Simulation summary

a-InGaZnO4, O atom (bonded to 2 In and 2 Ga at 1.92 to 2.16 Å), quenched sample no. 5, free of defects / HSE06 on r²SCAN geometries (remark: such values missed their lab check; a learned potential made the glass) / quadrupole coupling C_Q of ¹⁷O 2.57 MHz